First-principles data

Sc4As3Se (Cmmm) was studied in phonons alone in r²SCAN, at 300 K, where its r2SCAN electron mean free path at 300 K, including any spin-orbit correction equals 14.3 nm and its intrinsic (phonon-limited) resistivity ρe-ph at T = 300 K (r²SCAN plus SOC correction, if any) equals 16.50 μΩ cm.